Simulation summary

PBEsol predicts that MgHg₃SSe₂Te (Cm) (-2.4% biaxial strain in the (100) plane) (remark: without LO-TO splitting) has a highest zone-center phonon of 347 cm⁻¹. PBEsol gives Ba₂Mg₂O₂SeTe (P3m1) (remark: without LO-TO splitting) a highest zone-center phonon of 620 cm⁻¹. r2SCAN gives LaAgMo₂O₈ (I4̄) (+3% biaxial strain in the (001) plane) (remark: without LO-TO splitting) a highest zone-center phonon of 895 cm⁻¹. MACE-MPA-0 (machine-learned potential) predicts that Hf₂V₂CN₂ (Imm2) (remark: without LO-TO splitting) has a highest zone-center phonon of 656 cm⁻¹. SevenNet-l3i5 (machine-learned potential) predicts that HfTaW2C4 (Cmmm) (remark: without LO-TO splitting) has a highest zone-center phonon of 639 cm⁻¹. PET-MAD-S 1.6 (machine-learned potential) gives Hf₄GaPC₂ (P6̄m2) (remark: without LO-TO splitting) a highest zone-center phonon of 552 cm⁻¹. PET-OMAD-S (machine-learned potential) predicts that Ba₂AuP (R3m) (remark: without LO-TO splitting) has a highest zone-center phonon of 202 cm⁻¹. PBEsol predicts that MgPd2Zn (P4/mmm) (remark: without LO-TO splitting) has a highest zone-center phonon of 280 cm⁻¹. HSE06 predicts that NaGeO₆I (P312) (-1% biaxial strain in the (0001) plane) (remark: without LO-TO splitting) has a highest zone-center phonon of 750 cm⁻¹. PBEsol predicts that LiCdP (R3̄m) (remark: without LO-TO splitting) has a highest zone-center phonon of 351 cm⁻¹. r2SCAN gives YAlCO (R3̄m) (remark: without LO-TO splitting) a highest zone-center phonon of 771 cm⁻¹. PET-OMAD-S (machine-learned potential) predicts that Ba₂RhPd (R3m) (+2.25% uniaxial strain along [1-100], other dimensions held) (remark: without LO-TO splitting) has a highest zone-center phonon of 172 cm⁻¹.